DFT results

Task: estimate the DFT (LDA) result for Sn3InAu4 (Pmm2).
Answer: formation energy -0.15 eV per atom

Q: What does DFT-PBEsol give for PtCu2 (Fd-3m)?
A: The formation energy is -0.04 eV per atom.

Task: estimate the SG4 result for Al3B3As4Sb2 (P3m1).
Answer: formation energy 0.19 eV per atom

Task: estimate the optB88-vdW result for Ru2CaGe2 (I4/mmm).
Answer: formation energy -0.43 eV per atom

Task: estimate the r2SCAN+SOC result for MoGeSi (Cmmm).
Answer: formation energy -0.25 eV per atom

Task: estimate the optB88-vdW result for Ga6RhLa (P4/mmm).
Answer: formation energy -0.51 eV per atom

Task: estimate the DFT-r2SCAN result for ZnMgO2 (P4/mmm).
Answer: formation energy -2.26 eV per atom

Q: What does r2SCAN+rVV10 give for WO2 (I4/mmm)?
A: The formation energy is -1.59 eV per atom.
When WO2 (monoclinic, P21/c) is measured, the formation enthalpy is -2.037 eV/atom (298 K).

Task: estimate the SOGGA result for ZnCd3CaTe5 (R3m).
Answer: formation energy -0.48 eV per atom

Task: estimate the r2SCAN+D3(BJ) result for Mg2CdS2O (Cm) (remark: doubtful: it includes the strain energy of another functional's geometry).
Answer: formation energy -1.64 eV per atom

Q: What does DFT-HSE06 give for InAu2Ba (R-3m)?
A: The formation energy is -0.58 eV per atom.

Q: What does DFT-HSE06 give for Nb5In (P-62m)?
A: The formation energy is 0.20 eV per atom.

Task: estimate the DFT (LDA) result for Bi6O8S (R-3).
Answer: formation energy -1.12 eV per atom

Task: estimate the OFR2 result for CdScAu2Si2 (P-6m2).
Answer: formation energy -0.43 eV per atom

Task: estimate the r2SCAN+SOC result for VCu2LiS3Se (Cm).
Answer: formation energy -0.88 eV per atom

Q: What does DFT-PBEsol give for W3Si4 (I4/mmm)?
A: The formation energy is -0.39 eV per atom.

Task: estimate the PET-MAD-S 1.6 (machine-learned potential) result for emplectite BiCuS2.
Answer: formation energy -0.39 eV per atom
When it is measured, the formation enthalpy is -138.2 kJ/mol (298 K, EMF).

Task: estimate the DFT-HSE06 result for Au2RhTa (P4/mmm) (remark: doubtful: it includes the strain energy of another functional's geometry).
Answer: formation energy 0.02 eV per atom

Q: What does rVV10 give for VTa2GeSi5 (C2) (remark: doubtful: it includes the strain energy of another functional's geometry)?
A: The formation energy is -0.25 eV per atom.

Q: What does DFT-PBEsol give for ZnBeCd2S2Se2 (Pm)?
A: The formation energy is -0.68 eV per atom.

Q: What does SevenNet-0 (machine-learned potential) give for NbBaP2O8 (C2/m)?
A: The formation energy is -2.58 eV per atom.

Q: What does DFT (LDA) give for VIn3Se4 (I-43m)?
A: The formation energy is -0.41 eV per atom.

Task: estimate the vdW-DF3-opt1 result for CdNa2GeS4 (I-42m).
Answer: formation energy -0.88 eV per atom

Q: What does SCAN+rVV10 give for Y4TeSe3At4 (Cm)?
A: The formation energy is -1.74 eV per atom.

Q: What does DFT-r2SCAN give for CdCa3O4 (Cmmm)?
A: The formation energy is -2.74 eV per atom.

Q: What does BLYP give for In2CoSn (P63/mmc) (remark: doubtful: it includes the strain energy of another functional's geometry)?
A: The formation energy is 0.38 eV per atom.

Task: estimate the TPSS result for Zn4ScCa (F-43m) (remark: doubtful: it includes the strain energy of another functional's geometry).
Answer: formation energy -0.25 eV per atom

Q: What does DFT-r2SCAN give for Mg4NbO5 (I4/m)?
A: The formation energy is -2.45 eV per atom.

Task: estimate the DFT-r2SCAN result for SrGeO2 (Pmmn).
Answer: formation energy -2.25 eV per atom

Task: estimate the DFT-HSE06 result for AlAuSe2 (I-42d).
Answer: formation energy -0.60 eV per atom

Q: What does r2SCAN+rVV10 give for Pb3SeO4I2 (Amm2)?
A: The formation energy is -1.09 eV per atom.

Task: estimate the DFT-PBEsol result for WTaAl10 (P312).
Answer: formation energy -0.17 eV per atom